Calculated properties

harmonic transition-state theory on r2SCAN+rVV10//rev-vdW-DF2 predicts that the reaction PhEt* → cyclo[C(CHCH3)CHCHCHCHCH]* + H* on Ru(10-11) (PhEt: ethylbenzene) (remark: the same calculation in rev-vdW-DF2 missed its lab check on barriers) has a log10(kf/s⁻¹) at 200 °C of 12.9, a log10(kf/s⁻¹) at 300 °C of 13.0, a log10(kf/s⁻¹) at 400 °C of 13.0, a 300 °C reverse rate constant per site at unit coverages, log10(k/s⁻¹) of 6.2 and a log10 of the probability of reaction per surface impingement from the gas at 300 °C of 0.0. harmonic transition-state theory on rev-vdW-DF2 predicts that the reaction Mo(PhEt)2* + O* → Mo(PhEt)* + cyclo[C(CH2CH3)(O)CHCHCHCHCH]* on Mo(110) (PhEt: ethylbenzene) (remark: this method missed its lab check on barriers; the path may rise further; only an estimate, as no saddle converged) has a log10 of the forward rate constant in s⁻¹ at 200 °C, per site at unit coverages of -3.0, a log10 of the forward rate constant in s⁻¹ at 300 °C, per site at unit coverages of -0.3, a log10 of the forward rate constant in s⁻¹ at 400 °C, per site at unit coverages of 1.5 and a 300 °C reverse rate constant per site at unit coverages, log10(k/s⁻¹) of -13.5. harmonic transition-state theory on optB88-vdW//rev-vdW-DF2 predicts that the reaction Cu(CH3N(CH3)CH2CH(CH2)O)(dmap)* → Cu(dmap)* + CH3N(CH3)CH2CH(CH2)O* on Al-terminated θ-CuAl2(001) (dmap: 1-dimethylamino-2-propoxide) (remark: the same calculation in rev-vdW-DF2 missed its lab check on barriers; a bond is so stretched that an adsorbate may be little more than its pieces; the barrier may be too low, as DFT didn't follow the whole path) has a log10(kf/s⁻¹) at 200 °C of 12.2, a log10(kf/s⁻¹) at 300 °C of 12.3 and a log10(kf/s⁻¹) at 400 °C of 12.3. harmonic transition-state theory on RPBE//rev-vdW-DF2 gives the reaction Rh(C2H4)2(Cp)* → Rh(C2H4)(Cp)* + C2H4* on Rh(111) precovered with 1.3 (Cp) per nm² (1.57 nm² cell) (remark: may be too fast, as any rise to the separated fragments isn't counted; the reactant is unbound in this method, so this means little) a log10(kf/s⁻¹) at 200 °C of 5.5, a log10(kf/s⁻¹) at 300 °C of 7.2 and a log10(kf/s⁻¹) at 400 °C of 8.4.